Calculated properties

compound & space group & case & method & result \\
\hline
Ni₂Si (dinickel silicide) & Pmmn & (010) surface, 3.8 Å thick film & r2SCAN+rVV10 & density of states within about 0.2 eV of the Fermi level 0.986 states/eV per atom \\
Al2PN & Cm & (010) surface, 15.6 Å film & r2SCAN & ionization energy 5.7 eV \\